Computed values

According to ωB97M-V//ωB97X-D3(BJ), the gas-phase dissociation CH2tBu → CH3C(CH)(CH3)2 + H (parent molecule: neopentyl radical) (remark: not checked against measurements; a ground state's spin is unsure) has a bond strength (BDE, 0 K) of 4.62 eV.
According to r2SCAN-D4//ωB97X-D3(BJ), Cl atom loss from gaseous GeHCl2 to form GeHCl (remark: not checked against measurements) has a bond strength (BDE, 0 K) of 2.81 eV.
At the ωB97M-V//ωB97X-D3(BJ) level, the gas-phase dissociation AlH2Ph → AlH2 + Ph (remark: not checked against measurements) shows a bond strength (BDE, 0 K) of 4.06 eV.
At the r2SCAN-D4//ωB97X-D3(BJ) level, the gas-phase dissociation FeCpCl(CO) → FeCl(CO) + Cp (remark: not checked against measurements; a ground state's spin is unsure) shows a bond strength (BDE, 0 K) of 2.65 eV.